rhombohedral LaKTe₂ (space group R3̄m, No. 166); DFT (PBEsol); directional harmonic mean hole mass ⟨1/mh*⟩⁻¹ 0.464 m_e